Mn2HfSb in I4/mmm; r2SCAN; net moment 1.68 μB per atom
Mn₁₁Fe₈CoB₁₉ in P1, No. 1; r2SCAN; net moment 1.00 μB per atom
Sc₄Pt₄Si₇ in I4/mmm, No. 139; r2SCAN; net moment 0.00 μB per atom
Fr5I3BrCl in R3m; r2SCAN+rVV10; net moment 0.00 μB per atom
Rb₄MnSe₃ in P6₃/mmc, No. 194; r2SCAN; net moment 0.00 μB per atom
AlMoF₆ in Fm3̄m, No. 225; r2SCAN; net moment 0.00 μB per atom
K3YV2O8 in P-3m1; PBE; net moment 0.00 μB per atom
Na4Sr2SnAs4 in P63cm; r2SCAN+rVV10; net moment 0.00 μB per atom
K3Sc(O2)3 in P63/m; r2SCAN; net moment 0.00 μB per atom
double perovskite Ca2MnReO6 in P21/c; r2SCAN+U (remark: the magnetic order is undecided); net moment 0.40 μB per atom
Mn₄SnTe₅ in I4/mmm, No. 139; r2SCAN+rVV10; net moment 0.00 μB per atom
Hf2Al3C4 in P3m1; r2SCAN; net moment 0.00 μB per atom
Pd₂BeI in P4/nmm, No. 129; r2SCAN+rVV10; net moment 0.00 μB per atom
A15 W; r2SCAN; net moment 0.00 μB per atom
AgSrScSe₃ in Cmcm, No. 63; r2SCAN+rVV10; net moment 0.00 μB per atom
CrMnAs₂ in Pmc2₁, No. 26; PBE; net moment 0.99 μB per atom